Computed values

* initially bare α-quartz SiO2(0001), closed by siloxane bridges, after replacing 4.9 O per nm² by S, reaction O(surface) + 1/2 S2(g) → S(surface) + 1/2 O2(g), 1.44 nm² cell: rev-vdW-DF2//r2SCAN+rVV10 (remark: not checked against measurements) mean reaction energy (from zero up to this coverage) 2.82 eV
* β-Si3N4(0001) with 6.0 NH2 and 6.0 NH per nm², C atom (in C9H24N3Zr; bonded to 3 H and C; one of 3 alike) of the adsorbed product of the step N-H* + Zr(NEtMe)4 → N-Zr(NEtMe)3* + HNEtMe, coverage 0.67 per nm²: PBEsol ΔSCF on r2SCAN+rVV10 geometries (remark: its lab check passed, but had no case like this; the product may have lower forms) core-level C 1s binding energy (from the vacuum level of the adsorbate-free surface, calibrated to one measured line) 288.87 eV